Simulation summary

pristine Ru(0001), Si atom (bonded to 3 Ru of the surface) of the adsorbed product of the step SiH2* → SiH* + H* (earlier: SiH4 dissociates at its bond to H, then the fragment gives H to the face), surface concentration Γ = 0.99 nm⁻² by PBEsol ΔSCF on r2SCAN+rVV10 geometries (remark: not checked against measurements; one H had left the Si atom beforehand, which the equation doesn't show; the product may have lower forms) -> core-level Si 2p3/2 binding-energy shift (relative to Si bonded to 4 H in gaseous SiH4, after adding the adsorbate-free surface's work function) -3.23 eV
OH-terminated amorphous Al₂O₃ (7.2 OH nm⁻²), Si atom (bonded to C and 3 Cl, and to O of the surface) of intact adsorbed Si(nPr)Cl3, surface concentration Γ = 0.90 nm⁻² by PBEsol ΔSCF on r2SCAN+rVV10 geometries (remark: not checked against measurements; one small patch, and a learned potential made the glass; the surface is metastable, as it has a lower form; at best metastable, as a reacted form is lower; a bond of the surface opens) -> core-level Si 2p3/2 binding-energy shift (relative to Si bonded to C and 3 Cl in gaseous Si(nPr)Cl3) -0.99 eV
low-cristobalite SiO₂ (101) facet terminated by single silanols at 4.9/nm², Si atom (in C8H11O2Si; bonded to 2 O and C, and to O of the surface) of the adsorbed product of the step O-H* + SiPh(OMe)3 → O-SiPh(OMe)2* + MeOH, surface concentration Γ = 0.61 nm⁻² by r2SCAN ΔSCF on r2SCAN+rVV10 geometries (remark: not checked against measurements; the product may have lower forms) -> core-level Si 2p3/2 binding-energy shift (relative to Si bonded to 3 O and C in gaseous SiPh(OMe)3) 0.76 eV, initial-state part of the Si 2p3/2 shift (relative to Si bonded to 3 O and C in gaseous SiPh(OMe)3) 1.38 eV, final-state (screening) part of the Si 2p3/2 shift (relative to Si bonded to 3 O and C in gaseous SiPh(OMe)3) -0.62 eV